First-principles data

When a nanosheet of BiSbSeTe₂ is calculated with revPBE, the calculated smallest direct gap is 1.131 eV. When Mn₆GaSn (P-6m2, #187) is calculated with MACE-MPA-0 (machine-learned potential), the wavenumber of the lowest-lying optical phonon at the Brillouin zone centre (negative if imaginary) is 73.07 1/cm. When BiSbAs₂O₁₀ (P-1, #2) is calculated with WC, the average electron effective mass is 0.73 m_0. We ran DFT-PBEsol on Ca₃Ga (Fm-3m, #225) (at p = 6 GPa) and found that its D(E) averaged from about 0.2 eV below to about 0.2 eV above E_F is 0.745 states/eV per atom and its ⟨v_F⟩ is 3.369 10⁵ m/s.